Calculated properties

When GeSb4Te4 [P-3m1, no. 164] is calculated with r²SCAN+D4, the formation energy is -0.1 eV per atom.

We ran r2SCAN on Fe6NiAu [I4/mmm, no. 139] and found that its formation energy is 0.1 eV per atom.

When TaO2Br [Cmcm] is calculated with r²SCAN+rVV10, the formation energy is -2.5 eV per atom.

We ran r²SCAN+rVV10 on Na2Ga2SnS6 [Fdd2, no. 43] and found that its formation energy is -0.9 eV per atom.